GGA-PBEsol gives Ru lattice sites left vacant at random in cubic RuAl [Pm-3m] (c = 2.8/100 per lattice site, or 6% relative to Ru sites only) a typical distance from Ru to the nearest Ru of 2.95 Å, a typical distance from Ru to the nearest Al of 2.56 Å and a typical distance from Al to the nearest Al of 2.95 Å.
GGA-PBEsol predicts that random substitution of aluminum by ruthenium in tetragonal Ru2Al3 [I4/mmm] (c = 6.0/100 per lattice site, or 10% relative to Al sites only) has a typical distance from Ru to the nearest Ru of 2.68 Å, a typical distance from Ru to the nearest Al of 2.51 Å and a typical distance from Al to the nearest Al of 2.71 Å.